diffusion Monte Carlo on cohesion (with LDA's fixed nodes, against r2SCAN) gives Ca$_{10}$(PO$_4$)$_6$Se in No. 147 a change in cohesive energy on going from DFT to diffusion QMC of -0.06 eV/atom.
diffusion Monte Carlo on cohesion (with LDA's fixed nodes, against r2SCAN) predicts that BeAl$_2$SiN$_4$ in No. 121 has a change in cohesive energy on going from DFT to diffusion QMC of -0.02 eV/atom.